First-principles data

behierite (TaBO4) was studied in r2SCAN, where its formation energy from the elements equals -2.93 eV atom⁻¹. cubic Cd(ClO4)2 [Pa-3] was studied in HSE06, where its formation energy from the elements equals -0.12 eV atom⁻¹. tetragonal Mn16Ni3ZnBi8 [P422] was studied in r2SCAN, where its modulus of elasticity in shear equals 31 GPa and its Young's modulus E equals 79 GPa. Within HSE06, triclinic LiMo3Re3Te8 [P1] is found to have a theoretical bandgap energy of 1.07 eV. orthorhombic Ca2MnIr2 [Immm] was studied in r2SCAN, where its max. atomic moment equals 3.79 Bohr magnetons, its magnetization equals 0.00 T, its absolute value of the spin polarization at E_F equals 0.00 % and its E(lowest non-FM order) − E(FM) equals -61 meV per magnetic atom. The H interstitial (H_i) in 4H-GaAs was studied in r²SCAN, against HSE06's band edges, where its donor ionization energy equals 0.61 eV, its depth ΔE of the deepest defect level from the closer of E_c and E_v equals 0.61 eV, its E_A − E_V equals 0.74 eV and its defect formation energy of interstitial hydrogen in the +1 charge state for E_F at the top of the valence band equals 1.49 eV. Within r2SCAN, FeCoSb [I4/m] is found to have a Wulff-averaged surface energy of 0.61 J m⁻², a flatness of the equilibrium crystal habit of 1, a particle elongation (Gibbs–Wulff construction) of 1.79 and an E_f of a 5 nm nanoparticle of 0.257 eV atom⁻¹. Within r2SCAN, tetragonal Pd4Cu5 [I4/mmm] is found to have an average volume per atom of 13.1 Å3/atom. A Li substitutional on Be (Li_Be) in orthorhombic ZnBe3Se4 [Pmn2_1] was studied in the study of a defect (r²SCAN+rVV10, against HSE06's band edges, with one trapped carrier's self-interaction removed), where its ΔE_f of the defect at midgap under optimal growth conditions for its formation equals -0.33 eV. Within HSEsol, Cs15CuPd8I16Cl32 [Cm] is found to have a net spin moment of 0.00 μ_B/atom. Interstitial H in Mg2GaSbO6 [R3] was studied in the study of a defect in DD-RSH-CAM (with r²SCAN+rVV10's lattice and size correction), where its DD-RSH-CAM formation energy of H_i⁺ at the VBM referenced to H2 gas equals -3.37 eV. Within r2SCAN, cubic spinel ZnGa2O4 is found to have an average volume per atom of 10.3 Å3/atom. The (010) surface of orthorhombic Mg2Ti5C2N5 [Immm] was studied in r2SCAN, where its work function φ equals 3.64 eV. triclinic In2Ga13SbO24 [P1] was studied in r²SCANh, where its average volume per atom equals 11.2 Å3/atom. Within r²SCAN+U, at the excited state's structure, CaAl2O4 [P21/m] is found to have an E_CBM − E(Ce³⁺ 5d) of 1.06 eV. Within r²SCAN, against HSE06's band edges, the H interstitial (H_i) in monoclinic MgTi3V2Si2O16 [C2/m] is found to have a donor ionization energy of 0.90 eV, a depth ΔE of the deepest defect level from the closer of E_c and E_v of 0.90 eV and an E_f(H_i⁺) at the VBM referenced to H2(g) of -2.33 eV. Within r²SCAN+U, GeMoO4 [Cmmm] is found to have an average volume per atom of 10.4 Å3/atom. Within r2SCAN, CoNi6Pb [P4/nmm] is found to have a formation energy from the elements of 0.06 eV atom⁻¹. Within r²SCAN+rVV10, trigonal InCrNbO7 [P3] is found to have a modulus of elasticity in shear of 34 GPa and a Young's modulus E of 85 GPa. Within r2SCAN, rutile GeO2 [P4_2/mnm] is found to have a theoretical minimum vertical gap between the valence and conduction bands of 2.52 eV. Measurements on it find a band gap of 4.68 eV (rutile). The (110) surface of NbAs [I41md] was studied in r²SCAN+rVV10, where its surface energy σ equals 2.26 J m⁻². Within a learned potential, in random cells that it relaxed and DFT didn't, Ba6Mg20In3 [R-3m] (pair: In Mg) is found to have a chemical ordering energy from an ML potential on its own optimized structures, without DFT reoptimization of 15 meV/atom. AgHgVO4 [P21/c] was studied in r2SCAN, where its net spin moment equals 0.00 μ_B/atom. The Ag interstitial (Ag_i) in trigonal Ca2MgO3 [P-3m1] was studied in the study of a defect (r²SCAN, against HSE06's band edges, with one trapped carrier's self-interaction removed), where its ΔE_f of the defect at midgap under optimal growth conditions for its formation equals 5.44 eV and its mid-gap formation enthalpy ΔH_f of the Ag interstitial (Δμ_Ag = 0 relative to the element) equals 5.44 eV. Within HSE06, GeSb2O6 [P312] is found to have a theoretical minimum vertical gap between the valence and conduction bands of 3.25 eV. The (010) surface of NaAlGe2P4 [Pc] was studied in r2SCAN, where its E_vac − E_VBM equals 4.62 eV. Within r²SCAN (on a learned potential's structures, which DFT didn't relax again where its forces were small, with any size correction from that potential's own relaxations), monoclinic HfZr2O6 [P2_1/c] is found to have a copper interstitial migration energy along the most favorable pathway of 1.71 eV. Within HSE06, monoclinic Rb2Zn2O3 [P2_1/m] is found to have a net spin moment of 0.00 μ_B/atom. Within r²SCAN+rVV10, orthorhombic RbPaF6 [Cmme] is found to have a theoretical bandgap energy of 4.69 eV. Within HSE06, of the electrons alone, at long wavelengths, rhombohedral ordered Sr0.5Ca2.5WO6 [R3] is found to have a birefringence Δn of 0.015 and an index of refraction (n) of 1.919. Within r2SCAN, monoclinic Zr32N43 [Cm] is found to have a ρ of 5.84 g/cm³, an energy relative to competing phases of 36 meV/atom, a cohesive energy of 6.94 eV atom⁻¹ and a N(E_F) of 0.05 per eV per atom. monoclinic Li6Bi7Te14 [P2/m] was studied in r²SCAN+rVV10, where its formation energy from the elements equals -0.55 eV atom⁻¹.